First-principles data

1. diamond (carbon), point defect Cd_C, overall spin moment 1 μB when the defect charge is -1, 0 μB when it is -2: HSE mass-weighted structural difference ΔQ = (Σ m_i ΔR_i²)^½ between charge states -1 and -2 0.56 amu^½ Å, max. atomic displacement, -1/-2 0.04 Å
2. otherwise H-covered Al0.5Ga0.5N(0001), reaction NH3(g) + CH3* → NH2* + CH4(g) (exchange with a surface group; the molecule's H atom bonds to the surface group's C atom, and the rest of the molecule stays on the surface) at a surface Ga atom, H on three top atoms in four, a neighbouring Ga bears H, 1.02 nm² cell: transition-state theory on HSE06-D3(BJ)//r2SCAN+rVV10 (remark: not checked against measurements; one random arrangement of the alloy) log10 of the rate constant (s⁻¹) for reaction from the adsorbed state at 700 °C 5.6, log10 of the rate constant (s⁻¹) for reaction from the adsorbed state at 900 °C 6.9, log10 of the rate constant (s⁻¹) for reaction from the adsorbed state at 1100 °C 7.9
3. a-InGaZnO (In:Ga:Zn = 3:1:1), In atom (bonded to 5 O; 2.93 Å from the defect) at an O vacancy (charge +2; the missing O was bonded to 3 In and 1 Zn; nearest metals In at 2.5 Å, In at 2.6 Å, Zn at 2.7 Å, In at 2.9 Å and In at 3.4 Å): LAK on r2SCAN geometries (remark: such values missed their lab check, which had only other elements; a learned potential made the glass) ¹¹⁵In C_Q 369 MHz
4. ZB indium phosphide, Si_In-Be_In associate, charge 0, Cs symmetry, local vibrational mode: the 4th highest of 12 found about its light atoms, shared by the defect's Be and Si: r²SCAN (remark: further local modes may be missing; the cell may be too small) Δω_harm (²⁸Si→³⁰Si at defect Si) -6.8 1/cm
5. a-InGaZnO (In:Ga:Zn = 10:1:1), nearest metal to an H on metal at an O vacancy holding one H (charge +1): HSE06 ΔSCF on r2SCAN geometries (remark: not checked against measurements; a learned potential made the glass; without the cell's charged background, about 0.2 eV higher per unit of positive charge; some sites aren't minima in HSE06) Ga 2p core-level shift (CLS) averaged over 6 Ga sites and referenced to the mean Ga binding energy in the defect-free film 0.19 eV, Ga 2p BE shift vs. the defect-free film's Ga mean (lowest of 6 Ga sites) -0.04 eV, ΔBE(Ga 2p) relative to the Ga mean in the defect-free film (max of 6 Ga sites) 0.73 eV
6. surface reaction SiH2Cl2* → SiH2Cl* + Cl* on CsCl-type RuSi (110), Ru/Si-terminated, carrying 12.3 O per nm² beforehand, surface cell area 0.97 nm²: harmonic transition-state theory on r2SCAN+rVV10//rev-vdW-DF2 (remark: the same calculation in rev-vdW-DF2 missed its lab check on clean surfaces' barriers; the layer has a lower arrangement that the search missed; the surface itself rearranges; the layer rearranges into a higher form than its reference, and a lower one may exist; the search may have missed a lower arrangement of the layer; may include a further rebuilding of the surface; only an estimate, as no saddle converged) log10 of the reactive sticking probability at 300 °C, assuming no blocking by the layer -16.7
7. H-terminated InN(0001) apart from the reaction site, reaction NH2* + H* → NH3(g) (recombinative desorption) at two neighbouring top atoms (In-NH2 and In-H), 3/4 ML H, 1.30 nm² supercell: HSE06-D3(BJ)//r2SCAN+rVV10 (remark: not checked against measurements; the surface rearranged as it relaxed) ΔE to the non-interacting products (reaction energy) 1.35 eV
8. unsupported 8-cation-layer (101) slab cleaved from ferroelectric o-HfO2 (Pca21), P ∥ c, 3 H2O(ads) per face, 36 Å² cell: r2SCAN+rVV10 (remark: not checked against measurements; it may have no barrier to the lower form; sensitive to the arrangement of H; only metastable; the k-mesh can miss a band edge) surface ionization energy at the positive end of the polarization 3.98 eV, electron affinity χ of the positively poled surface 0.78 eV, theoretical band-gap energy (counting any surface states) 3.2 eV
9. polar Pca2₁ phase of HfO2 with 12.5 cat.% Al and 6.25 cat.% W, zero stress, one Hf26Al4W2O64 special quasirandom structure (SQS): DFT-LDA (remark: not checked against measurements) B_H 186 GPa, Hill shear modulus, G_H 100 GPa
10. cubic AlGa3P4 (P-43m), point defect Ta_Ga, ordered alloy: r²SCAN closest tantalum–phosphorus distance, charge state +2 2.41 Å, Ta displacement from the ideal lattice site, charge state +2 0.02 Å, closest tantalum–phosphorus distance, charge state +1 2.43 Å, Ta displacement from the ideal lattice site, charge state +1 0.02 Å, closest tantalum–phosphorus distance, charge state 0 2.45 Å, Ta displacement from the ideal lattice site, charge state 0 0.01 Å
11. gallium zinc oxide (amorphous, 2 Ga per 1 Zn), O atom (neighbours Ga at 1.83 Å (which has 4 O), Ga at 1.88 Å (5 O), Ga at 1.91 Å (4 O); 3.2 Å from the defect) at an O vacancy (charge 0; the missing O was bonded to 2 Ga and 1 Zn; nearest metals Ga at 1.5 Å, Ga at 1.6 Å, Zn at 3.3 Å, Ga at 3.3 Å and Ga at 3.5 Å): LAK ΔSCF on r2SCAN geometries (remark: not checked against measurements; a learned potential made the glass) O 1s core-level binding energy shift relative to the O average in the defect-free film -0.15 eV
12. P63mc ZnO containing 1.2×10²¹ cm⁻³ of Bi_Zn substitutional defects (2.78% of Zn sites), periodic dopants in charge state q = 0, undoped lattice parameters from r2SCAN, w/o SOC: HSE06 on r2SCAN geometries (remark: not checked against measurements) Fermi level relative to the conduction band minimum of the undoped host at the same electron concentration with a jellium background 1.214 eV
13. hydrogen-covered AlN(0001), reaction AlCH3(g) → AlCH3* (adsorption of a growth species), 3/4 ML H, 1.00 nm² supercell: HSE06-D3(BJ)//r2SCAN+rVV10 (remark: not checked against measurements) reaction energy for adsorption (negative if exothermic) -3.43 eV
14. bixbyite indium oxide, O_i-Ti_In associate, charge +2, spin 1/2, on the In site with 6 O at a mean 2.19 Å, about C1 symmetry, nucleus: O with 1 Ti at 1.92 Å and 3 In at 2.23 to 2.36 Å, 2.46 Å from the atom with the most spin: HSE ¹⁷O isotropic hyperfine coupling constant -0.06 MHz, ¹⁷O dipolar hyperfine coupling T (A∥ = a_iso + 2T) -5.45 MHz, oxygen-17 quadrupole coupling constant (QCC) 1.99 MHz, EFG asymmetry (V_xx − V_yy)/V_zz 0.10, ∫(ρ↑ − ρ↓) dV over the atom's Voronoi cell 0.030 electrons, PAW-sphere p spin population of the atom 0.028 electrons
15. H on O's site in a stack of amorphous HfO2 between TiN(001) electrodes, 8.3 Å from the electrode's outer plane at interface 1, in the amorphous HfO2, at a site bonded to 3 Hf, 8.6×10¹³ per cm²: LAK (remark: one site in one model; includes a wider rearrangement of the stack; not checked against measurements) formation energy with the electron reservoir at the electrode Fermi level and H2 and O2 molecules as the atomic reservoirs 5.45 eV
16. initially bare Si(100), with buckled dimers (p(2×2)), then modified (added Br: 5.1 per nm²), recoil ejection of Br from the surface, kick along the outward normal to the Br atom, which has 1 Br-Si bond to the surface and is outermost, 1.18 nm² cell at 0 K: PBEsol on r2SCAN geometries (remark: the same calculation in r2SCAN missed its lab check on differences between elements' cohesive energies) unrelaxed binding energy of Br (cost of removal as a neutral atom, all atoms fixed) 3.76 eV
17. the reaction NiCp(NO)* + H* → Ni(NO)* + CpH* on Al-terminated Ni2Al3(10-11): harmonic transition-state theory on RPBE//rev-vdW-DF2 (remark: a ligand is bound by another atom than usual; probably too high; only an estimate, as no saddle converged) log10 of the reverse rate constant in s⁻¹ at 300 °C, per site at unit coverages -6.5
18. monoclinic zirconia (ZrO2) (P2_1/c), baddeleyite cell with a < b < c and β = 99°, tensile strain along [001] under uniaxial-stress conditions: r²SCAN (remark: past the peak, where the crystal may have given way) lateral strain in the [010] direction at 8.4% elongation -3.1 %
19. gaseous ReI4, name: rhenium tetraiodide: binary-encounter-Bethe (BEB) theory on G0W0 levels//ωB97X-D3(BJ) (remark: not checked against measurements) maximum of the total ionization cross section σ_ion(E) for electron collisions 28.5 Å², electron ionization (EI) cross-section peak energy 54 eV
20. dissociation of SeCl(NiPr2) into Se(NiPr2) and Cl in the gas phase: CCSD(T)//ωB97X-D3(BJ) (remark: not checked against measurements) bond dissociation energy at 0 K 2.49 eV
21. the reaction SiH3CH3* → SiH2CH3* + H* on Co/Si-terminated CoSi(100) precovered with 1.9 (EtCp) per nm², 1.56 nm² cell: RPBE//rev-vdW-DF2 (remark: not checked against measurements; it may split as it lands) energy of reaction with all species adsorbed separately -0.43 eV
22. Ga2O3 in the amorphous state, O atom (bonded to 3 Ga; 3.06 Å from the defect) (the higher in coupling of 2 such) at an O vacancy with one H 3.0 Å away (charge -1; as H on metal; the missing O was bonded to 3 Ga; the metals nearest to the vacant site are Ga at 1.5 Å, Ga at 1.8 Å, Ga at 2.3 Å, Ga at 3.2 Å and Ga at 3.5 Å): HSE06 on r2SCAN geometries (remark: such values missed their lab check; a learned potential made the glass; metals trap two of the electrons) ¹⁷O C_Q 5.17 MHz
23. inelastic electron scattering off gas-phase AlBr3(tetrahydrofuran) yielding the ion pair AlBr2(tetrahydrofuran)⁺ + Br⁻, thf: tetrahydrofuran: CCSD(T)//ωB97X-D3(BJ) (remark: not checked against measurements) thermochemical onset at 0 K 6.91 eV
24. cluster of 3 Al atoms on the bare TiC(100) surface, lowest total energy among the structures sampled, no cluster-surface reaction: GGA-PBEsol (remark: the same calculation in r2SCAN+rVV10 missed its lab check) cluster binding energy per atom vs. separated adatoms on the surface (positive = bound) 0.51 eV, energy required to detach a single atom from the cluster onto the bare surface as an isolated adatom 1.07 eV, energy per atom above the bulk-metal reference 0.39 eV, cohesive energy per atom of the adsorbed cluster, including its bonding to the surface, vs. free atoms (positive = bound) 3.42 eV